Computed values

With DFT (PBEsol), we obtain for the point defect Pd(Ni) in calcium nickel nitride [P4₂/mmc] (Pd doping level: 25%) a N(E) within ~0.4 eV of E_F of 0.473 states/eV per atom.
Calculations on the point defect Au(Pd) (next to 3 Ca and 6 In) in CaPdIn [P31m] (substitution level 1/9) with OFR2 yield a N(E) within ~0.4 eV of E_F of 0.487 states/eV per atom.
Calculations on the neutral point defect v(C) in V₃C₂ [R-3c] (40-atom host supercell) with HSE06 hybrid DFT yield a N(E) within ~0.4 eV of E_F of 0.389 states/eV per atom.
Calculations on the neutral point defect Asᵢ in Ca₂Cu₂AsSb [P-6m2] (24-atom host supercell) with r2SCAN meta-GGA yield a N(E) within ~0.4 eV of E_F of 0.259 states/eV per atom.